Simulation summary

## tBuNH2 adsorbed on a free monolayer of MoS2, coverage 0.72 per nm², intact
rev-vdW-DF2//r2SCAN+rVV10 results
remark: not checked against measurements
adsorbate binding energy E_b (more negative = stronger binding): -0.37 eV

## C₂H₆ on Rh(211)
rev-vdW-DF2 results
remark: this method missed its lab check
adsorption energy ΔE_ads (exothermic negative): -0.39 eV
formation energy with CH₄(g) and H₂(g) as reference states: 0.32 eV